PbPoTe in Fmmm was studied in r2SCAN, intrinsic part, bands filled at 300 K, where its spin Hall conductivity in r2SCAN with the spin along its own flow equals 240 ħ/e S/cm and its spin Hall conductivity in r2SCAN equals 143 ħ/e S/cm.
MgRu2Ir3 in Pmn2_1 was studied in r2SCAN, intrinsic part, bands filled at 300 K, where its spin Hall conductivity in r2SCAN with the spin along its own flow equals 135 ħ/e S/cm and its spin Hall conductivity in r2SCAN equals -12 ħ/e S/cm.
Within r2SCAN, intrinsic part, bands filled at 300 K, InBi3 in P-3m1 is found to have a spin Hall conductivity in r2SCAN with the spin along its own flow of 468 ħ/e S/cm and a spin Hall conductivity in r2SCAN of 551 ħ/e S/cm.
PaSiTe in I4/mmm was studied in r2SCAN, intrinsic part, bands filled at 300 K, where its spin Hall conductivity in r2SCAN with the spin along its own flow equals 207 ħ/e S/cm and its spin Hall conductivity in r2SCAN equals -138 ħ/e S/cm.
jacutingaite (HgPt2Se3) was studied in r2SCAN, intrinsic part, bands filled at 300 K (remark: two meshes differ by 41), where its spin Hall conductivity in r2SCAN with the spin along its own flow equals 59 ħ/e S/cm.
Bi13Sb2 in C2/m was studied in r2SCAN, intrinsic part, bands filled at 300 K, where its spin Hall conductivity in r2SCAN with the spin along its own flow equals 91 ħ/e S/cm and its spin Hall conductivity in r2SCAN equals 878 ħ/e S/cm.
Within r2SCAN, intrinsic part, bands filled at 300 K, Hf3Ta7C6 in R-3m is found to have a spin Hall conductivity in r2SCAN with the spin along its own flow of 67 ħ/e S/cm and a spin Hall conductivity in r2SCAN of -1116 ħ/e S/cm.
HfGeTe in P4/nmm was studied in r2SCAN, intrinsic part, bands filled at 300 K, where its spin Hall conductivity in r2SCAN with the spin along its own flow equals 178 ħ/e S/cm and its spin Hall conductivity in r2SCAN equals -243 ħ/e S/cm.
TaC in P6_3/mmc was studied in r2SCAN, intrinsic part, bands filled at 300 K, where its spin Hall conductivity in r2SCAN with the spin along its own flow equals 3 ħ/e S/cm and its spin Hall conductivity in r2SCAN equals -472 ħ/e S/cm.
HfTaW3C2 in I4mm was studied in r2SCAN, intrinsic part, bands filled at 300 K, where its spin Hall conductivity in r2SCAN with the spin along its own flow equals 163 ħ/e S/cm and its spin Hall conductivity in r2SCAN equals -402 ħ/e S/cm.
NaSrTaWO6 in P4mm was studied in r2SCAN, intrinsic part, bands filled at 300 K, where its spin Hall conductivity in r2SCAN with the spin along its own flow equals 62 ħ/e S/cm and its spin Hall conductivity in r2SCAN equals -72 ħ/e S/cm.
Nb4Ga2C in Fd-3m was studied in r2SCAN, intrinsic part, bands filled at 300 K, where its spin Hall conductivity in r2SCAN with the spin along its own flow equals 0 ħ/e S/cm and its spin Hall conductivity in r2SCAN equals -526 ħ/e S/cm.
Within r2SCAN, intrinsic part, bands filled at 300 K, RaPtBi in P-6m2 is found to have a spin Hall conductivity in r2SCAN with the spin along its own flow of 571 ħ/e S/cm and a spin Hall conductivity in r2SCAN of 455 ħ/e S/cm.
Pt2Cu in P-3m1 was studied in r2SCAN, intrinsic part, bands filled at 300 K, where its spin Hall conductivity in r2SCAN with the spin along its own flow equals 137 ħ/e S/cm and its spin Hall conductivity in r2SCAN equals 1363 ħ/e S/cm.
Within r2SCAN, intrinsic part, bands filled at 300 K, TcPt2 in P-3m1 is found to have a spin Hall conductivity in r2SCAN with the spin along its own flow of 297 ħ/e S/cm and a spin Hall conductivity in r2SCAN of 898 ħ/e S/cm.
W2N3 in P6_3/mmc was studied in r2SCAN, intrinsic part, bands filled at 300 K, where its spin Hall conductivity in r2SCAN with the spin along its own flow equals 97 ħ/e S/cm and its spin Hall conductivity in r2SCAN equals -19 ħ/e S/cm.